{"compound": "β-Y2Si2O7", "space_group": "C2/m, #12", "system": "Fe dopant on a Si site (Fe_Si), 1 in 6", "method": "HSE06", "lattice parameter along the a axis [Å]": 6.921, "lattice parameter b [Å]": 8.961, "lattice constant c [Å]": 4.800, "average nearest-neighbor distance at the 4-coordinate dopant site [Å]": 1.761, "per-atom volume change ΔV/V0 [%]": 1.710}
{"compound": "Sc5PtPd2", "space_group": "Fmmm, #69", "method": "r²SCAN", "lattice parameter along the a axis [Å]": 9.591, "lattice parameter b [Å]": 9.591, "lattice constant c [Å]": 13.91}
{"compound": "Y5ScN6", "space_group": "C2/m, #12", "system": "P dopant on a N site (P_N) (site 2 of 2), 1 in 24", "method": "r²SCAN", "lattice parameter along the a axis [Å]": 5.968, "lattice parameter b [Å]": 10.34, "lattice constant c [Å]": 5.968, "average nearest-neighbor distance at the 6-coordinate dopant site [Å]": 2.593, "per-atom volume change ΔV/V0 [%]": 2.322}
{"compound": "NbZn", "space_group": "P4/nmm, #129", "method": "r²SCAN", "lattice parameter along the a axis [Å]": 3.424, "lattice constant c [Å]": 5.688, "crystallographic density Dx [g cm⁻³]": 7.882, "mean nearest-neighbor separation [Å]": 2.761, "average nearest-neighbor distance around Nb (CN = 10) [Å]": 2.811}
{"compound": "CaCdC2O6", "space_group": "R-3, #148", "system": "Ag dopant on a Ca site (Ag_Ca), 1 in 4", "method": "r²SCAN", "lattice parameter along the a axis [Å]": 4.969, "lattice constant c [Å]": 16.54, "average nearest-neighbor distance at the 6-coordinate dopant site [Å]": 2.338, "per-atom volume change ΔV/V0 [%]": -0.685}
{"compound": "Ba2LaTaO6", "space_group": "C2/m", "method": "HSE06", "lattice parameter along the a axis [Å]": 10.51, "lattice parameter b [Å]": 6.088, "lattice constant c [Å]": 6.149}
{"compound": "YNi4In", "space_group": "F-43m", "method": "r²SCAN", "lattice parameter along the a axis [Å]": 6.989, "observed": "a = 7.034 Å (MgCu4Sn type)"}
{"compound": "WAlO4", "space_group": "C2/m, #12", "system": "B dopant on an O site (B_O) (site 2 of 3), 1 in 24", "method": "HSE06", "lattice parameter along the a axis [Å]": 9.172, "lattice parameter b [Å]": 5.793, "lattice constant c [Å]": 4.558, "average nearest-neighbor distance at the 3-coordinate dopant site [Å]": 2.044, "per-atom volume change ΔV/V0 [%]": 2.411}
{"compound": "Mg5Ga2", "space_group": "C2/c", "method": "GGA-PBEsol", "lattice parameter along the a axis [Å]": 9.153, "lattice parameter b [Å]": 13.57, "lattice constant c [Å]": 5.964, "crystallographic density Dx [g cm⁻³]": 3.077, "mean nearest-neighbor separation [Å]": 2.793, "lattice angle β of the conventional cell [degrees]": 130.5}
{"compound": "MoSi2-type Ti2Pd", "space_group": "I4/mmm", "system": "Na substituting for Ti, 1 in 18", "method": "r²SCAN", "lattice parameter along the a axis [Å]": 3.113, "lattice constant c [Å]": 9.961, "average nearest-neighbor distance at the 14-coordinate dopant site [Å]": 2.989, "per-atom volume change ΔV/V0 [%]": 1.010}
{"compound": "Al2PSb", "space_group": "I-42d, #122", "method": "HSE06", "lattice parameter along the a axis [Å]": 5.822, "lattice constant c [Å]": 11.55, "crystallographic density Dx [g cm⁻³]": 3.505, "mean nearest-neighbor separation [Å]": 2.458, "shortest interatomic distance [Å]": 2.394}
{"compound": "SnGeO4", "space_group": "Cmmm, #65", "system": "Ga dopant on a Ge site (Ga_Ge), 1 in 8", "method": "r²SCAN", "lattice parameter along the a axis [Å]": 6.450, "lattice parameter b [Å]": 6.550, "lattice constant c [Å]": 3.051, "average nearest-neighbor distance at the 6-coordinate dopant site [Å]": 1.988, "per-atom volume change ΔV/V0 [%]": 0.691}